Computed values

HISS run on V_O with 2 added H near the a-SiO2/a-InGaZnO4 interface, 1.3 Å into the amorphous InGaZnO4 from interface 1 (remark: one site in one model; the glass itself may hold the carrier; the passivant doesn't stay bonded at the defect; includes a wider rearrangement of the stack; an unsure charge correction; the same calculation in HSE06 missed its lab check) finished: ε(+4/+2) − E_VBM, a-InGaZnO4 = 3.03 eV
TASK run on an O vacancy near the interface of amorphous Al2O3 on amorphous InGaZnO4, 5.1 Å into the amorphous Al2O3 from interface 2 (remark: one site in one model; one charge is only metastable; the same calculation in HSE06 missed its lab check) finished: ε(+1/0) − E_VBM, a-InGaZnO4 = 2.49 eV